Computed values

With r2SCAN on r2SCAN+rVV10 geometries, we obtain for a surface O atom (bonded to Hf, and to W of the adsorbate; 1.2 Å above the adsorbate-free surface's top heavy atom) beside reacted WCl6 (split into Cl5W (on Hf and O) and Cl (on Hf)) on bare monoclinic HfO2(-111) (coverage 0.76 per nm²) (remark: other products may be lower) a Bader charge on O in the ground state of -0.93 e.